Simulation summary

transition-state theory on ωB97M-V//r2SCAN+rVV10 predicts that the reaction Si(OH)(OtBu)3 → C12H27O4Si* + H* (by O-H scission, opening one of the surface's Si-O bonds; Si(OH)(OtBu)3 = tris(tert-butoxy)(hydroxy)silane) on methylated amorphous SiO2 (a model of SiOCH), with 2.8 Si-CH3 and 1.4 OH per nm² (1.45 nm² cell, gas at 10 Pa) (remark: r2SCAN+rVV10 missed its lab check on sticking probabilities; a lower path may exist; one patch of a glass that a learned potential made; the slab may have a lower form; with estimated vibrations) has a log10 of the net rate per site in s⁻¹ at 150 °C, ignoring competing reactions of -8.8, a log10 of the net rate per site in s⁻¹ at 250 °C, ignoring competing reactions of -8.0, a log10 of the net rate per site in s⁻¹ at 350 °C, ignoring competing reactions of -7.3 and a log10 of the net rate per site in s⁻¹ at 450 °C, ignoring competing reactions of -6.9.
transition-state theory on ωB97M-V//r2SCAN+rVV10 gives the reaction [CHO2]* + HfCp(NMe2)3 → NMe2* + [CHO2]Hf(C5H5)(NMe2)2* (HfCp(NMe2)3 = (cyclopentadienyl)tris(dimethylamido)hafnium) at a full inhibitor layer of HCOOH (bound by HCOOH + OH* → CHO2* + H2O; 6.7 per nm²), less one molecule per cell, on amorphous HfO$_{2}$ with 6.7 OH/nm² (1.19 nm² cell, gas at 10 Pa) (remark: not checked against measurements; from a constrained structure, not a true saddle; one patch of a glass that a learned potential made; the product can fall back, so it assumes a further step that takes 1 s; the top may be a constrained point on the way into the layer; with estimated vibrations) a log10 of the net rate per site in s⁻¹ at 150 °C, ignoring competing reactions of -4.0, a log10 of the net rate per site in s⁻¹ at 250 °C, ignoring competing reactions of -7.1 and a log10 of the net rate per site in s⁻¹ at 350 °C, ignoring competing reactions of -9.2.
transition-state theory on rev-vdW-DF2//r2SCAN+rVV10 predicts that the reaction N-H* + MoO2Cl2 → N-MoO2Cl* + HCl at a full inhibitor layer of hexafluoroacetylacetone (enol) (bound by Hhfac + NH2* → C5HO2F6* + NH3; 1.7 per nm²) on non-crystalline Si$_{3}$N$_{4}$ with 4.3 surface NH$_{2}$ and 4.3 surface NH per square nanometer (1.16 nm² cell, gas at 10 Pa) (remark: not checked against measurements; its edge-sharing tetrahedra may be unusually reactive; one patch of a glass that a learned potential made; the slab has a lower form; with estimated vibrations) has a log10 of the net rate per site in s⁻¹ at 250 °C, ignoring competing reactions of -8.2, a log10 of the net rate per site in s⁻¹ at 400 °C, ignoring competing reactions of -6.6 and a log10 of the net rate per site in s⁻¹ at 550 °C, ignoring competing reactions of -5.6.
transition-state theory on rev-vdW-DF2//r2SCAN+rVV10 gives the reaction Ru(dmbd)(CO)3 → Ru(dmbd)(CO)2* + CO* (Ru(dmbd)(CO)3 = tricarbonyl(2,3-dimethylbutadiene)ruthenium) at a full inhibitor layer of acetylacetone (enol) (bound by Hacac → C5H7O2* + ½ H2; 2.5 per nm²) on clean (0001) facet of Ru (1.57 nm² cell, gas at 10 Pa) (remark: not checked against measurements; from a constrained structure, not a true saddle; the inhibitors move aside, over an unknown barrier; the top may be a constrained point on the way into the layer; with estimated vibrations) a log10 of the net rate per site in s⁻¹ at 150 °C, ignoring competing reactions of -17.8, a log10 of the net rate per site in s⁻¹ at 250 °C, ignoring competing reactions of -14.9 and a log10 of the net rate per site in s⁻¹ at 350 °C, ignoring competing reactions of -12.8.
transition-state theory on rev-vdW-DF2//r2SCAN+rVV10 predicts that the reaction OH* + nPrCOOH → C4H7O2* + H2O (nPrCOOH = butanoic acid) on amorphous Al$_{2}$O$_{3}$ with 7.2 OH/nm² (1.11 nm² cell, gas at 10 Pa) (remark: this method missed its lab check on sticking probabilities; one patch of a glass that a learned potential made; other bonds change too; the slab has a lower form; with estimated vibrations) has a log10 of the net rate per site in s⁻¹ at 150 °C, ignoring competing reactions of 4.4, a log10 of the net rate per site in s⁻¹ at 250 °C, ignoring competing reactions of 4.4, a log10 of the net rate per site in s⁻¹ at 350 °C, ignoring competing reactions of 4.3 and a log10 of the net rate per site in s⁻¹ at 450 °C, ignoring competing reactions of 3.8.